Simulation summary

revPBE predicts that ordered NiGe0.5Si0.5 (100) (P2_1) (14.0 Å film) has a work function of 4.34 eV.